| Compound | Symmetry | Case | Functional | Remark | Result |
|---|---|---|---|---|---|
| orthorhombic Zr3CN2(001) slab | Immm | 9.9 Å thick | DFT (LDA) | - | surface energy σ 2.96 J/m2 |
| monoclinic YLu3O6 | Cm | - | DFT (PBEsol) | - | mean electronic dielectric constant ε∞ 4.599; long-wavelength index of refraction (isotropic average) 2.144 |
| rock-salt TiN | Fm-3m | (001) surface, 8.3 Å film | DFT (r2SCAN) | doubtful: it includes the strain energy of another functional's geometry | surface energy σ 1.46 J/m2 |
| CuAu-I In0.5Al0.5As | - | - | HSE03 | - | calculated width of the largest electronic gap close to EF 1.147 eV; calculated gap between the highest occupied and lowest unoccupied levels 1.147 eV |
| ilmenite NiTiO3 | R-3 | (0001) surface, 13.6 Å film | DFT (LDA) | - | WF 7.01 eV |
| PtFe | R-3m | (10-10) surface, 4.7 Å film | DFT (PBEsol) | - | WF 5.02 eV |
| zinc-blende AlSb | - | neutral missing Sb atom, 32-atom supercell | DFT (PBEsol) | doubtful | net spin magnetisation per cell 0.333 μB; maximum local spin moment 0.049 μB |
| orthorhombic TaWCN | Pmm2 | Si dopant on a C site (next to 2 Ta and 4 W), with 12.5% silicon | DFT (PBEsol) | - | DOS within ~0.4 eV of EF 0.133 states/eV per atom |